{"compound": "CuInS₂ (copper indium sulfide)", "space_group": "Pna2₁, No. 33", "method": "r²SCAN", "C11 [GPa]": 111, "C12 [GPa]": 58.7, "C13 [GPa]": 45.5, "C22 [GPa]": 108, "C23 [GPa]": 47.3, "C33 [GPa]": 135}